Task: estimate the rVV10 result for MnZnSe2 (P-4m2) (remark: not the ground state).
Answer: elastic stiffness coefficient c44 14.39 GPa, largest atomic spin magnetic moment 4.272 Bohr magnetons and Poisson's ratio νH in the Hill approximation 0.267

Task: estimate the DFT-r2SCAN result for ZnCo2In (P4/mmm).
Answer: heat of formation 0.2 eV atom⁻¹

Q: What does DFT-r2SCAN give for Sr2LaNbO6 (Fm-3m)?
A: The volume per atom is 16 Å3/atom.

Q: What does DFT-r2SCAN give for InGaNAs (Pmc21)?
A: The minimum optical phonon frequency ω_min at the Γ point (imaginary modes negative) is 68.21 cm-1.